Simulation summary

According to GGA-PBEsol, BeZn₂O₃ (Imm2, no. 44) has a lowest optical-branch frequency at the BZ center (negative for an imaginary mode) of 116.2 cm-1, a lattice thermal conductivity (κxx + κyy + κzz)/3 at 300 K of 22.35 W/(m·K) and an average lattice thermal conductivity of the isotopically pure crystal at 300 K of 24.49 W/(m·K). At the GGA-PBEsol level, CuGa3Sb2Se2 (P-4m2) shows an elastic stiffness c44 of 36.05 GPa, a polycrystalline Poisson's ratio ν (Hill average) of 0.296, a polycrystalline P-wave velocity of 4.133 km/s, an aggregate shear-wave velocity VS of 2.224 km/s and a Debye temperature (elastic) of 253.0 K.